Simulation summary

Compound  Symmetry  Case  Theory  Remark  Result
a (110) superlattice of rutile TiO2 and SiO2  -  2 and 2 cation planes in turn, stress-free, space group Pma2, the ideal rutile cell's axes a ≤ b, single domain at 0 K and fixed strain  LDA  the same calculation in r2SCAN+rVV10 missed its lab check; functionals disagree on whether it's polar; the cell is polar, so this may be a frozen ferroelectric's response; its symmetry isn't settled; undoped rutile TiO2 comes out much too soft  smallest eigenvalue of the static dielectric tensor 23.1; median eigenvalue of the static permittivity tensor ε<sub>s</sub> 36.5; static relative permittivity ε<sub>r</sub> (maximum principal value) 1100
wurtzite GaN  P63mc  O on N's site next to interstitial H, charge 0, Cs symmetry, local vibrational mode: the highest of 4  RPBE at r2SCAN's lattice  -  harmonic frequency 1721 cm⁻¹
the gas-phase dissociative ionization e⁻ + SeMe(SiH3) → SeMe + SiH3⁺ + 2 e⁻  -  -  PBE0-D3(BJ)//ωB97X-D3(BJ)  not checked against measurements  E<sub>th</sub> (thermochemical, 0 K) 11.29 eV
amorphous oxide with a metal composition of In:Ga:Zn = 1:3:2  -  Ga atom (bonded to 4 O; 3.63 Å from the defect) at an O vacancy holding two H (charge 0; as two H on metals; the missing O was bonded to 1 Ga and 3 Zn; nearest metals Ga at 1.8 Å, Zn at 2.0 Å, Zn at 2.2 Å, Zn at 2.2 Å and Ga at 3.0 Å)  r2SCAN  such values missed their lab check; a learned potential made the glass  C_Q (e²qQ/h) of ⁷¹Ga -18.8 MHz; asymmetry parameter η of the electric field gradient tensor 0.86
HF<sub>2</sub>⁻-mediated Sc–O bond scission in the Sc<sub>2</sub>O<sub>3</sub> model cluster Sc(OH)<sub>2</sub>(H<sub>2</sub>O)-OSc(OH)<sub>2</sub>(H<sub>2</sub>O) in water  -  3 further explicit waters, etchant at 1 mol/L, a path on which the metal first binds the new group  r2SCAN-D4/SMD//B3LYP-D4  this method missed its lab check; includes the metal's uptake of water; the metal may hold too few waters; forms with a further bridge, which can be much lower, were left out  Gibbs free energy of the third intermediate (bond intact, new non-water ligand on the metal) relative to the separated reactants at 25 °C -111.0 kJ/mol; ΔG‡ of TS4 (Sc–O bond scission) measured from the separated reactants at 25 °C -91.9 kJ/mol; free energy of the product complex with respect to the isolated reactants at 25 °C -97.1 kJ/mol
isolated neutral Ru–Sb atom pair  -  lowest electronic state found, relative to the separate atoms  scalar-relativistic ωB97M-V  not checked against measurements  interaction energy at a separation of 0.8 Å 624.3 eV; interaction energy at a separation of 0.9 Å 391.8 eV; interaction energy at a separation of 1 Å 253.2 eV; interaction energy at a separation of 1.1 Å 165.6 eV; interaction energy at a separation of 1.2 Å 108.4 eV; interaction energy at a separation of 1.3 Å 70.65 eV
the gas-phase dissociative electron attachment e⁻ + ZnCl(NSi2H6) → ZnCl⁻ + NSi2H6  -  -  CCSD(T)//ωB97X-D3(BJ)  not checked against measurements  E<sub>th</sub> (thermochemical, 0 K) 1.99 eV
the gas-phase dissociative ionization e⁻ + SnOF2 → SnF2 + O⁺ + 2 e⁻  -  -  r2SCAN-D4//ωB97X-D3(BJ)  not checked against measurements  E<sub>th</sub> (thermochemical, 0 K) 15.77 eV